Calculated properties

We ran RPBE ΔSCF on r2SCAN+rVV10 geometries on an O atom (bonded to C, and to 2 Mo of the surface) of intact adsorbed CF3COOH on Mo(110) surface with a 1/2 ML (2×1) oxygen overlayer in threefold sites (adsorbed at an areal density of 0.89/nm²) (remark: not checked against measurements; at best metastable, as a reacted form is lower) and found that its chemical shift of the oxygen 1s binding energy relative to oxygen bonded to carbon in CF3COOH vapour, corrected by adding the work function of the adsorbate-free surface is -1.60 eV.
We ran HSE06 ΔSCF on r2SCAN geometries on an O atom (neighbours Ga at 1.89 Å (which has 5 O), Zn at 2.11 Å (4 O), In at 2.18 Å (6 O), In at 2.20 Å (6 O)) in amorphous InGaZnO4 (quenched structure 4, no defects) (remark: not checked against measurements; a learned potential made the glass) and found that its O 1s BE shift vs. mean O BE of the defect-free film is -0.39 eV.
When an O atom (bonded to 2 Si at 1.61 to 1.62 Å with an angle of 124°; 5.0 Å into the amorphous SiO2 from the interface) in a stack of atomistic model 2 of SiO2 on the (001) surface of silicon is calculated with PBEsol ΔSCF on HSE06 geometries (remark: atoms' shifts narrowly missed their lab check; one small model of the interface), the ΔBE(O 1s) vs. the amorphous SiO2 interior mean is -0.05 eV, the initial-state contribution to the O 1s core-level shift relative to the mean line inside the amorphous SiO2 is -0.08 eV and the final-state (relaxation) component of the O 1s chemical shift referenced to the mean peak position inside the amorphous SiO2 is 0.03 eV.
When an O atom (in C8H11O2Si; bonded to C and Si; accepting an H bond from O; one of 2 alike) of the adsorbed product of the step O-H* + SiPh(OMe)3 → O-SiPh(OMe)2* + MeOH on hydroxylated α-Al2O3(0001), with 15.3 bridging OH per nm² (coverage 0.73 per nm²) is calculated with HSE06 ΔSCF on r2SCAN+rVV10 geometries (remark: not checked against measurements; the product may have lower forms), the core-level O 1s binding-energy shift (relative to O bonded to C and Si in gaseous SiPh(OMe)3) is -0.91 eV.
When the O self-interstitial (O_{i}) in m-HfO2 (charge 0, on the O site with 3 Hf at 2.04 to 2.14 Å, atom: O with 1 O at 1.49 Å and 3 Hf at 2.18 to 2.46 Å, part of the defect) is calculated with r2SCAN ΔSCF (remark: such values missed their lab check), the O 1s BE shift referenced to the mean over O sites in the pristine host is 2.15 eV, the initial-state contribution to the O 1s core-level shift relative to the average over O sites in the perfect crystal is 2.23 eV and the final-state contribution to the O 1s core-level shift relative to the average over O sites in the perfect crystal is -0.08 eV.
We ran PBEsol ΔSCF on r2SCAN+rVV10 geometries on an O atom (in Cl2MoO; bonded to Mo) of the adsorbed product of the step O-MoOCl3* + H → O-MoOCl2* + HCl (earlier: MoOCl4 binds at O-H and loses Cl as HCl) on hydroxylated α-cristobalite SiO2(101) (single silanols, 4.9 OH/nm²) (adsorbed at an areal density of 0.61/nm²) (remark: not checked against measurements; the product may have lower forms) and found that its E_B(O 1s) − E_B(O 1s, O bonded to Mo in MoOCl4 gas) is -1.72 eV.
We ran PBEsol ΔSCF on r2SCAN+rVV10 geometries on an O atom (in C5MoO5; bonded to C, and to W of the surface) of the adsorbed product of the step Mo(CO)6 → Mo(CO)5* + CO* on bare W(110) (coverage 0.88 per nm²) (remark: not checked against measurements; the product may have lower forms) and found that its core-level shift (CLS) of O 1s, after addition of the surface's pre-adsorption work function, with respect to O bound to C in the free hexacarbonylmolybdenum(0) molecule is -3.98 eV.
When the Ga–vacancy complex (GaHf–VO) in HfZrO4 [No. 7] (polar orthorhombic phase, Hf and Zr in alternate (001) planes, charge -1, on the O site with 2 Hf at 2.04 to 2.14 Å and 1 Zr at 2.17 Å, atom: O with 1 Ga at 2.14 Å, 2 Zr at 2.17 to 2.22 Å and 1 Hf at 2.23 Å, 2.1 Å from the defect) is calculated with r2SCAN ΔSCF (remark: such values missed their lab check), the O 1s core-level shift relative to the same site in the perfect crystal is -0.53 eV, the O 1s BE shift referenced to the mean over O sites in the pristine host is -0.31 eV, the initial-state contribution to the O 1s core-level shift relative to the same site in the perfect crystal is -0.26 eV and the final-state term of the O 1s CLS (referenced to the equivalent site in the defect-free bulk) is -0.27 eV.
When an O atom (bonded to 2 Si at 1.61 to 1.62 Å with an angle of 157°; 4.7 Å into the amorphous SiO2 from the interface) in a stack of film of SiO2 on (001) Si0.75Ge0.25 fully strained to Si is calculated with PBEsol ΔSCF on HSE06 geometries (remark: atoms' shifts narrowly missed their lab check; one small model of the interface; the alloy is an ordered stand-in), the ΔBE(O 1s) vs. the amorphous SiO2 interior mean is 0.13 eV, the initial-state contribution to the O 1s core-level shift relative to the mean line inside the amorphous SiO2 is 0.18 eV and the final-state (relaxation) component of the O 1s chemical shift referenced to the mean peak position inside the amorphous SiO2 is -0.05 eV.
When an O atom (neighbours In at 2.19 Å (which has 4 O), In at 2.20 Å (5 O), In at 2.21 Å (6 O), In at 2.24 Å (5 O); 2.76 Å from the defect) at an O vacancy (charge 0; the missing O was bonded to 2 In and 1 Ga; nearest metals Ga at 1.7 Å, In at 1.9 Å, In at 2.0 Å, Ga at 3.7 Å and In at 3.7 Å) in amorphous In-Ga oxide (In:Ga = 1:1) is calculated with r2SCAN ΔSCF (remark: not checked against measurements; a learned potential made the glass; the structure isn't a minimum in HSE06), the O 1s BE shift vs. mean O BE of the defect-free film is -0.18 eV.
When an O atom (bonded to 1 Ga at 1.78 Å and 2 Zn at 1.95 to 1.96 Å; 4.0 Å from the defect's centre; 1.3 Å into the amorphous InGaZnO4 from the interface) at an O vacancy with added N (charge +2; spin moment 1 μB; 2.6 Å into the amorphous InGaZnO4 from the interface) in a stack of non-crystalline Al2O3 layer over a non-crystalline InGaZnO4 underlayer is calculated with PBEsol ΔSCF on HSE06 geometries (remark: atoms' shifts narrowly missed their lab check; one small model of the interface; the mean of any spin-split line; includes a wider rearrangement of the stack; atoms move off their sites), the ΔBE (O 1s, same atom, with defect minus without) is 1.06 eV.
When an O atom (neighbours Ga at 1.88 Å (which has 5 O), Ga at 1.89 Å (4 O), Ga at 1.90 Å (4 O); 3.65 Å from the defect) at an O vacancy holding one H (charge +1; as H on metal; the missing O was bonded to 2 Ga and 1 Zn; nearest metals Ga at 1.9 Å, Ga at 2.0 Å, Ga at 3.2 Å, Ga at 3.3 Å and Zn at 3.5 Å) in a-Ga-Zn-O (cation ratio Ga:Zn = 5:1) is calculated with HSE06 ΔSCF on r2SCAN geometries (remark: not checked against measurements; a learned potential made the glass; without the cell's charged background, about 0.2 eV higher per unit of positive charge), the O 1s BE shift vs. mean O BE of the defect-free film is 0.27 eV.
We ran LAK ΔSCF on r2SCAN geometries on an O atom (neighbours Ga at 1.89 Å (which has 4 O), Ga at 1.93 Å (4 O), In at 2.17 Å (5 O), In at 2.56 Å (5 O); 1.69 Å from the defect) at an O vacancy (charge +2; the missing O was bonded to 3 In and 1 Ga; nearest metals In at 2.1 Å, Ga at 2.1 Å, In at 2.4 Å, In at 2.7 Å and Ga at 3.1 Å) in a-In-Ga-O (cation ratio In:Ga = 2:1) (remark: not checked against measurements; a learned potential made the glass; without the cell's charged background, about 0.2 eV higher per unit of positive charge) and found that its O 1s BE shift vs. mean O BE of the defect-free film is 1.30 eV.
When the O atom (of those within 4 Å) whose 1s level changes most at interstitial H (charge -1) in a-Ga-Zn-O (cation ratio Ga:Zn = 1:2) is calculated with HSE06 ΔSCF on r2SCAN geometries (remark: not checked against measurements; a learned potential made the glass; without the cell's charged background, about 0.2 eV higher per unit of positive charge; some sites include a lasting rearrangement of the glass; most sites probably have a lower form), the O 1s core-level shift (CLS) averaged over 8 sites and referenced to the mean O binding energy in the defect-free film is -0.14 eV, the O 1s core-level binding energy shift relative to the O average in the defect-free film (minimum over 8 sites) is -0.74 eV and the O 1s binding energy minus its mean over O atoms in the defect-free film, highest of 8 sites is 0.12 eV.
When a vacancy of La next to a vacancy of O in rhombohedral LaAlO3 [R-3c] (charge -1, atom: O with 2 Al at 1.86 Å and 3 La at 2.54 to 2.65 Å, 2.7 Å from the defect) is calculated with r2SCAN ΔSCF (remark: such values missed their lab check), the O 1s core-level shift relative to the perfect crystal is -0.33 eV, the initial-state contribution to the O 1s core-level shift relative to the perfect crystal is -0.43 eV and the final-state term of the O 1s CLS (referenced to the defect-free bulk) is 0.10 eV.
We ran r2SCAN ΔSCF on HSE06 geometries on an O atom (bonded to 3 Al at 1.80 to 1.94 Å; 2.4 Å from the defect's centre; 2.7 Å into the amorphous Al2O3 from the interface) at an O vacancy (charge 0; 3.1 Å into the amorphous Al2O3 from the interface) in a stack of non-crystalline ZrO2 layer over a non-crystalline Al2O3 underlayer (remark: atoms' shifts narrowly missed their lab check; one small model of the interface; includes a wider rearrangement of the stack) and found that its ΔBE (O 1s, same atom, with defect minus without) is -0.11 eV.
We ran r2SCAN ΔSCF on r2SCAN+rVV10 geometries on an O atom (in OH; bonded to H, and to 3 Ru of the surface) of reacted MeSO3H (split into CH3O2S (on Ru) and OH (on Ru)) on Ru(0001) (clean surface) (adsorbed at an areal density of 0.99/nm²) (remark: not checked against measurements; other products may be lower) and found that its core-level O 1s binding-energy shift (relative to O bonded to H and S in gaseous MeSO3H, after adding the adsorbate-free surface's work function) is -3.85 eV, its initial-state part of the O 1s shift (relative to O bonded to H and S in gaseous MeSO3H, after adding the adsorbate-free surface's work function) is 0.02 eV and its final-state (screening) part of the O 1s shift (relative to O bonded to H and S in gaseous MeSO3H, after adding the adsorbate-free surface's work function) is -3.87 eV.
When an O atom (in ClMoO2; bonded to Mo, and to Ga of the surface; one of 2 alike) of the adsorbed product of the step MoO2Cl2 → MoO2Cl* + Cl* on clean GaAs(110) slab (adsorbed at an areal density of 0.74/nm²) is calculated with PBEsol ΔSCF on r2SCAN+rVV10 geometries (remark: not checked against measurements; the product may have lower forms; less sure, as electrons probably drifted into a level that the hole pulls down), the E_B(O 1s) − E_B(O 1s, O bonded to Mo in MoO2Cl2 gas) is -2.40 eV.
We ran HSE06 ΔSCF on r2SCAN geometries on Al on the Ti site (AlTi) in rutile TiO2 [No. 136] (charge -1, atom: O with 1 Al at 1.91 Å and 2 Ti at 1.92 to 1.94 Å, 1.9 Å from the defect) (remark: such values missed their lab check) and found that its O 1s core-level shift relative to the perfect crystal is -0.05 eV.
We ran HSE06 ΔSCF on r2SCAN geometries on an O atom (neighbours Ga at 1.86 Å (which has 4 O), Ga at 1.92 Å (4 O), In at 2.12 Å (6 O), In at 2.62 Å (6 O); 2.42 Å from the defect) at interstitial H (charge -1; as H on metal; nearest metals Ga at 1.9 Å, In at 2.0 Å, Zn at 2.5 Å, In at 3.0 Å and In at 3.1 Å) in In-Ga-Zn oxide (amorphous, 2:1:1 metal atomic ratio) (remark: not checked against measurements; a learned potential made the glass; usually not the lowest form at this charge; without the cell's charged background, about 0.2 eV higher per unit of positive charge) and found that its O 1s BE shift vs. mean O BE of the defect-free film is 0.39 eV.
We ran HSE06 ΔSCF on an O atom (bonded to 1 H at 1.00 Å, 1 Zn at 2.11 Å and 2 In at 2.17 to 2.21 Å; bonded to the added H; 7.3 Å into the amorphous In3GaZn2O8 from the interface) at an O vacancy with added 2 H (charge +2; 6.0 Å into the amorphous In3GaZn2O8 from the interface) in a stack of non-crystalline Al2O3 layer over a non-crystalline In3GaZn2O8 underlayer (remark: atoms' shifts narrowly missed their lab check; one small model of the interface; includes a wider rearrangement of the stack; the passivant doesn't stay bonded at the defect) and found that its core-level shift (CLS) of O 1s from its mean binding energy inside the pristine (defect-free) amorphous In3GaZn2O8 is 1.76 eV.
We ran PBEsol ΔSCF on r2SCAN+rVV10 geometries on an O atom (bonded to 3 Co of the surface) of reacted N2O (split into N2 (on Co) and O (on Co)) on Co(0001) (clean surface) (adsorbed at an areal density of 1.19/nm²) (remark: not checked against measurements; other products may be lower) and found that its chemical shift of the oxygen 1s binding energy relative to oxygen bonded to nitrogen in N2O vapour, corrected by adding the work function of the adsorbate-free surface is -6.99 eV.
When an O atom (in CO; bonded to C, and to Ta of the surface) of reacted CO (turned into CNO (with N from the slab, on Ta)) on bare cubic TaN(100), distorted (coverage 0.65 per nm²) is calculated with r2SCAN ΔSCF on r2SCAN+rVV10 geometries (remark: not checked against measurements; the thin slab distorts; the surface is metastable, as it has a lower form; includes a rearrangement of the slab; the slab is probably too thin, so it may be 0.4 eV off; other products may be lower), the chemical shift of the oxygen 1s binding energy relative to oxygen bonded to carbon in CO vapour, corrected by adding the work function of the adsorbate-free surface is -5.66 eV, the initial-state term of ΔE_B(O 1s) relative to O attached to C in CO gas, after adding the work function Φ of the adsorbate-free surface is -1.54 eV and the final-state term of ΔBE(O 1s) vs. O bonded to C in gas-phase CO, after adding the work function Φ of the adsorbate-free surface is -4.12 eV.
We ran r2SCAN ΔSCF on HSE06 geometries on an O atom (bonded to 2 Si at 1.62 to 1.65 Å with an angle of 123°; 2.2 Å into the amorphous SiO2 from the Si/SiO2 interface at the channel's lower face) in a stack of lanthanum-doped HfO2/SiO2 on (001) silicon (remark: atoms' shifts narrowly missed their lab check; one small model of the interface) and found that its O 1s core-level shift (CLS) from the average BE inside the amorphous SiO2 covering the channel's upper face is -0.54 eV.
When an O atom (bonded to 1 Ti at 1.90 Å and 2 Hf at 1.98 to 2.38 Å; 3.0 Å from the defect's centre; 2.3 Å into the amorphous HfO2 from the electrode's outer plane) at interstitial Cl (2.3 Å into the amorphous HfO2 from the electrode's outer plane) in a stack of sandwich of non-crystalline HfO2 between TiN(001) slabs (oxygen content raised by 5.2 atoms per nm²) is calculated with PBEsol ΔSCF on r2SCAN geometries (remark: atoms' shifts narrowly missed their lab check; one small model of the interface; the stack has a lower, rebuilt form; includes a wider rearrangement of the stack; the shift's zero is unsure by a few tenths of an eV), the E_B(O 1s) − ⟨E_B⟩(O 1s in defect-free amorphous HfO2, 3–5.5 Å from the metal) is -0.36 eV, the O 1s binding energy shift due to initial-state effects, taking as reference the mean line 3 to 5.5 Å from the metal in the defect-free amorphous HfO2 layer is 0.15 eV and the core-hole screening contribution to the O 1s binding energy shift, referenced to the average over sites 3–5.5 Å from the metal in defect-free a-HfO2 is -0.51 eV.
We ran HSE06 ΔSCF on an O atom (bonded to 3 Al at 1.78 to 2.00 Å; 6.4 Å from the defect's centre; 5.0 Å into the amorphous Al2O3 from the interface at the Ga face (0001) of Al0.25Ga0.75N) at an O vacancy (charge +1; spin moment 1 μB; 3.2 Å into the amorphous Al2O3 from the interface at the N face (000-1) of Al0.25Ga0.75N) in a stack of Al2O3/Al0.25Ga0.75N(0001) stack (remark: atoms' shifts narrowly missed their lab check; one small model of the interface; the glass has partly ordered; the mean of any spin-split line) and found that its core-level shift (CLS) of O 1s from its mean binding energy inside the pristine (defect-free) amorphous Al2O3 is -0.09 eV.
When an O atom (bonded to 3 Al at 1.79 to 1.99 Å; 1.6 Å into the amorphous Al2O3 from the interface) in a stack of amorphous-Al2O3/SnO(001) stack is calculated with r2SCAN ΔSCF on HSE06+D3(BJ) geometries (remark: atoms' shifts narrowly missed their lab check; one small model of the interface; includes this model's interface dipole), the O 1s chemical shift from the average binding energy in the bulk-like region of the SnO is 0.98 eV.
When an O atom (bonded to 1 Si at 1.69 Å, 1 Zr at 2.20 Å and 1 Hf at 2.48 Å; 2.0 Å from the defect's centre; 0.1 Å into the amorphous SiO2 from the interface) at an O vacancy (charge +2; 1.8 Å into the orthorhombic Hf0.5Zr0.5O2 from the interface) in a stack of layer of (100)-oriented o-Hf0.5Zr0.5O2 with an amorphous SiO2 underlayer is calculated with HSE06 ΔSCF (remark: atoms' shifts narrowly missed their lab check; one small model of the interface; the alloy is an ordered stand-in), the ΔBE (O 1s, same atom, with defect minus without) is 1.43 eV.
When an O atom (in CH3O3S; bonded to S, and to Zn of the surface; accepting an H bond from O; one of 3 alike) of the adsorbed product of the step OH* + MeSO3H → O3SMe* + H2O on hydroxylated w-ZnO(0001) with a bridging OH coverage of 5.6 nm⁻² (adsorbed at an areal density of 0.92/nm²) is calculated with HSE06 ΔSCF on r2SCAN+rVV10 geometries (remark: not checked against measurements; the slab has an unscreened polarization field; the product may have lower forms), the O 1s CLS w.r.t. the S-bound O site of gas-phase MsOH is -2.27 eV.
We ran r2SCAN ΔSCF on HSE06 geometries on an O atom (bonded to 1 H at 0.97 Å and 3 Al at 1.91 to 1.98 Å; bonded to the added H; 1.8 Å into the amorphous Al2O3 from the interface) at interstitial H (charge +1; 1.1 Å into the amorphous Al2O3 from the interface) in a stack of non-crystalline Al2O3 layer over a non-crystalline InGaZn4O7 underlayer (remark: atoms' shifts narrowly missed their lab check; one small model of the interface; includes this model's interface dipole) and found that its core-level shift (CLS) of O 1s from its mean binding energy inside the pristine (defect-free) amorphous InGaZn4O7 is 2.64 eV.
When an O atom (bonded to 2 Si at 1.61 to 1.66 Å with an angle of 132°; 0.1 Å into the Si from the interface) in a stack of Si2N2O/Si(001) interface is calculated with HSE06 ΔSCF (remark: atoms' shifts narrowly missed their lab check; one small model of the interface; includes this model's interface dipole), the ΔBE(O 1s) vs. the amorphous Si2N2O interior mean is 0.22 eV.
When an O atom (bonded to C, and to Si of the surface) of intact adsorbed CF3COOH on bare Si(100) in the p(2×2) buckled-dimer reconstruction (adsorbed at an areal density of 0.85/nm²) is calculated with r2SCAN ΔSCF on r2SCAN+rVV10 geometries (remark: not checked against measurements; at best metastable, as a reacted form is lower), the E_B(O 1s) − E_B(O 1s, O bonded to C in CF3COOH gas) is -2.90 eV, the initial-state contribution to the oxygen 1s chemical shift from oxygen bonded to carbon in CF3COOH vapour is 0.01 eV and the O 1s final-state shift (screening part only) vs. C-bonded O in CF3COOH(g) is -2.91 eV.